Simulation summary

With GGA-PBEsol, we obtain for AgCaPdSi<sub>2</sub> (I-4m2) a bulk modulus of 105 GPa.
Calculations on InRh<sub>3</sub> (P6<sub>3</sub>/mmc) with rSCAN yield a density of states within about 0.4 eV of the Fermi level of 0.921 states/eV per atom.
With LDA+SOC, we obtain for Pu2Ni2Sn (P4/mbm) (remark: not the ground state) a density of states within about 0.2 eV of the Fermi level of 2.708 states/eV per atom, a largest spin moment on one atom of 4.263 μB and a largest orbital moment on one atom, in size of 2.535 μB.
With r²SCAN, we obtain for the (11-20) surface of Zr3NbC2N2 (R-3m) (8.1 Å film) a mean distance to the nearest neighbour of 2.175 Å, a distance between the film's outermost nuclei of 6.404 Å and a shortest distance between two atoms of 2.069 Å.
Calculations on a (110)-oriented film of FeNiTi<sub>4</sub> (approx. thickness 8 Å, Cr instead of the outermost Fe) with GGA-PBEsol yield a mean distance to the nearest neighbour of 2.461 Å, a height between the outermost atoms of 6.275 Å and a distance from a replaced site to the nearest atom of the rest of the film of 2.465 Å.
Calculations on a silicon-for-germanium substitution in GeO<sub>4</sub>Zr (C2/c) (on 1 of 4 sublattice sites) with HSE yield a theoretical widest gap near the Fermi level of 5.792 eV and a theoretical gap between filled and empty levels of 5.792 eV.
With r2SCAN-L, we obtain for δ-Al<sub>3</sub>Pd<sub>2</sub> (P-3m1) a density of states within about 0.4 eV of the Fermi level of 0.240 states/eV per atom.
Calculations on neutral interstitial lithium in GaN<sub>8</sub>ScY<sub>6</sub> (R-3m) (relative to the pure elements, supercell of 48 atoms) with r2SCAN+D3(BJ)-ATM yield a formation energy of 1.44 eV.
Calculations on a scandium-for-tungsten substitution in ε-CW<sub>2</sub> (on 1 of 18 sublattice sites) with HSE yield a substitution energy of -1.74 eV.
With HSE, we obtain for a germanium-for-aluminum substitution in AlCuNi<sub>2</sub> (I4/mmm) (on 1 of 8 sublattice sites) a density of states within about 0.4 eV of the Fermi level of 0.241 states/eV per atom.
Calculations on Ag<sub>2</sub>As<sub>2</sub>CuFeO<sub>8</sub> (P-4) with PBEsol+DMFT yield a largest lasting moment of a d shell in the paramagnet of 3.818 μB and a largest instantaneous moment of a d shell of 3.847 μB.
Calculations on In<sub>3</sub>N<sub>2</sub>P (R3) with r²SCAN yield a lattice constant a of 6.495 Å and a lattice constant c of 18.33 Å.